DFT results

transition-state theory on optB88-vdW//r2SCAN+rVV10 run on amorphous Al₂O₃ surface bearing 7.2 OH groups per nm², reaction O-H* + MoCl5 → O-MoCl4* + HCl at a full inhibitor layer of acetic acid (bound by AcOH + OH* → C2H3O2* + H2O; 5.4 per nm²), cell footprint 1.11 nm², gas pressure set to 10 Pa (remark: not checked against measurements; a higher saddle may lie on the way; a product has no bond to the surface, and might desorb; a surface atom is drawn up, over an unknown barrier; an unconfirmed saddle; one patch of a glass that a learned potential made; other bonds change too; the reference layer relaxed to a lower form; the slab has a lower form; with estimated vibrations) finished: log10 of the reverse rate constant in s⁻¹ (400 °C) = 6.0
transition-state theory on rev-vdW-DF2//r2SCAN+rVV10 run on bare Mo(110), reaction Mo(NMe2)4 → C8H23MoN4* + H* (by C-H scission; Mo(NMe2)4 = tetrakis(dimethylamido)molybdenum) at a full inhibitor layer of acetylacetone (enol) (bound by Hacac → C5H7O2* + ½ H2; 3.3 per nm²), 1.54 nm² cell, gas at 10 Pa (remark: not checked against measurements; a product has no bond to the surface, and might desorb; an unconfirmed saddle; with estimated vibrations) finished: log10 of the reverse rate constant in s⁻¹ (250 °C) = -0.9
transition-state theory on rev-vdW-DF2//r2SCAN+rVV10 run on clean ruthenium (0001) surface, reaction C5HF6O2* + H2O → Hhfac + OH* at a full inhibitor layer of hexafluoroacetylacetone (enol) (bound by Hhfac → C5HO2F6* + ½ H2; 2.5 per nm²), cell footprint 1.57 nm², gas pressure set to 10 Pa (remark: r2SCAN+rVV10 missed its lab check on layers' densities and losses) finished: log10 of the reverse rate constant in s⁻¹ (250 °C) = 12.6, Arrhenius activation energy of desorption of the gaseous product (250 °C) = 0.87 eV, log10 of the rate constant of desorption of the gaseous product in s⁻¹ (250 °C) = 12.5, log10 of the reaction probability per collision (250 °C) = -5.9
transition-state theory on optB88-vdW//r2SCAN+rVV10 run on bare TiN(100), reaction Ru(dmbd)(CO)3 → Ru(dmbd)(CO)2* + CO* (Ru(dmbd)(CO)3 = tricarbonyl(2,3-dimethylbutadiene)ruthenium) at a full inhibitor layer of ethanol (bound by EtOH → C2H5O* + ½ H2; 6.7 per nm²), less one molecule per cell,, 1.78 nm² cell, gas at 10 Pa (remark: not checked against measurements; with estimated vibrations) finished: log10 of the reverse rate constant in s⁻¹ (250 °C) = 4.0
transition-state theory on rev-vdW-DF2//r2SCAN+rVV10 run on bare W(110), reaction Mo(NtBu)2(NMe2)2 → Mo(NtBu)2(NMe2)* + NMe2* (Mo(NtBu)2(NMe2)2 = bis(tert-butylimido)bis(dimethylamido)molybdenum) at a full inhibitor layer of trimethoxy(propyl)silane (bound by Si(nPr)(OMe)3 → SiC5H13O2* + CH2O* + ½ H2; 2.0 per nm²), 1.48 nm² cell, gas at 10 Pa (remark: not checked against measurements; a product has no bond to the surface, and might desorb; the inhibitors move aside, over an unknown barrier; with estimated vibrations) finished: log10 of the reverse rate constant in s⁻¹ (250 °C) = -3.5
transition-state theory on r2SCAN+rVV10 run on amorphous HfO2 with 6.7 OH per nm², carrying the product of MoOCl4 → MoOCl3* + Cl*, reaction MoOCl3* + H2 → MoHOCl2* + HCl, 1.19 nm² cell, gas at 10 Pa (remark: not checked against measurements; a lower path may exist; one patch of a glass that a learned potential made; other bonds change too; the precursor's own reaction is doubtful; the reference surface relaxed to a lower form) finished: log10 of the reverse rate constant in s⁻¹ (250 °C) = 7.1